DFT results

RPBE//rev-vdW-DF2 predicts that CH2CCH* + O* -> CHCCH* + OH* on Rh (100) (remark: not checked against measurements) has a reaction energy (each species adsorbed separately) of 0.15 eV. optB88-vdW//rev-vdW-DF2 gives the reaction Si2H6* + F* → SiH3SiH2* + HF* on Ir(211) precovered with 12.8 F per nm² (1.09 nm² cell) (remark: not checked against measurements; the layer rearranges into a higher form than its reference, and a lower one may exist; a pose with a barely broken bond is lower; an adsorbed state may be short-lived; it may split as it lands; an adsorbate has partly split) a reaction energy (each species adsorbed separately) of -1.31 eV. r²SCAN+rVV10//rev-vdW-DF2 predicts that the reaction AlH(N(CH3)2)* → Al(N(CH3)2)* + H* on Al/Cu-terminated η2-CuAl(001) (axes b < c < a) (remark: this method puts whole depositions too far uphill) has a reaction energy (each species adsorbed separately) of 0.29 eV. optB88-vdW//rev-vdW-DF2 predicts that CHCCHCC* dissociation to CHCC* + CHC* on NiAl(100)-Al (remark: not checked against measurements) has a reaction energy (each species adsorbed separately) of -0.05 eV.